Calculated properties

- LaPd2 [P6/mmm]: PBEsol ρλ perpendicular to the c-axis 12.95 10⁻¹⁶ Ω m², c-axis resistivity–mean free path product 25.09 10⁻¹⁶ Ω m²
- zinc-blende silicon carbide, -1% uniaxial strain parallel to [110]: PBEsol electron effective mass m* 0.29 m_e; vs measured: unstrained SiC (zincblende, F-43m): electron mass 0.31 m_e